{"compound": "NiAl (nickel monoaluminide)", "space_group": "Pm-3m", "system": "vacancy-assisted Mg migration, on the Al sublattice, in a pair with one Al vacancy", "method": "optB86b-vdW on r2SCAN geometries", "remark": "not checked against measurements; an upper bound; activation energies built on it missed their lab check", "migration barrier in all three dimensions [eV]": 1.87, "energy of the highest solute–vacancy exchange transition state above the lowest-energy solute–vacancy pair [eV]": 1.52}
{"compound": "the gas-phase reaction CH3CH(CH3)NCHCHNH → CH3CHNCHCHNH + CH3", "method": "ωB97M-V//PBE0-D3(BJ)", "ΔH_rxn at 298 K [kJ/mol]": 298.9}
{"compound": "α-cristobalite SiO2(101) with 2.4 OSiMe3 and 2.4 OH per nm²", "system": "C atom (bonded to 3 H and C; one of 3 alike) of intact adsorbed AlEt3, coverage 0.61 per nm²", "method": "PBEsol ΔSCF on r2SCAN+rVV10 geometries", "remark": "not checked against measurements; one of several forms of this termination", "C 1s CLS (zero at C attached to 3 H and C in gas-phase AlEt3) [eV]": -1.45}
{"compound": "gaseous Al(O2CH)", "system": "name: (formato)aluminium", "method": "PBE0-D3(BJ)//ωB97X-D3(BJ)", "remark": "not checked against measurements; the ion is at best metastable", "AEA (anion rearranges) [eV]": 0.25, "VDE of the anion after isomerisation [eV]": 0.67}
{"compound": "Co(CO)2(NO)* dissociation into Co(CO)2* and NO* on the Co/Si-terminated CoSi(100) surface", "method": "optB88-vdW//rev-vdW-DF2", "remark": "the same calculation in rev-vdW-DF2 missed its lab check; no saddle was found on the path", "energy of the highest point on the proposed path relative to the adsorbed reactant [eV]": 0.24}
{"compound": "wurtzite AlN", "space_group": "P63mc", "system": "C on Al's site, charge 0, spin 1/2, about Cs symmetry", "method": "hybrid DFT (HSE06)", "net unpaired spin on all aluminum atoms combined [electrons]": 0.17, "net unpaired spin on all carbon atoms combined [electrons]": 0.64, "net unpaired spin on all nitrogen atoms combined [electrons]": 0.19}
{"compound": "yttrium-doped monoclinic ZrO2, S.G. P21/c, 6.25% cation-site doping, O-site vacancies 1.56% compensating and 3.12% uncompensated", "system": "zero pressure, one Zr30Y2O61 SQS", "method": "DFT (r2SCAN)", "remark": "not checked against measurements", "average low-frequency dielectric constant at constant strain": 19.8, "direction-averaged optical permittivity": 5.16, "minimum principal static dielectric constant (clamped, constant strain)": 16.8, "ε2^S (static, ε1^S ≤ ε2^S ≤ ε3^S, principal values)": 20.3, "largest principal static relative permittivity ε^S": 22.4}
{"compound": "CoSi2 (cobalt disilicide)", "space_group": "Fm-3m", "system": "F_i defect", "method": "r2SCAN + defect scattering theory", "remark": "not checked against measurements; may not be converged with the cell's size", "Δρ0/c in the dilute limit [μΩ cm per at.%]": 14.9}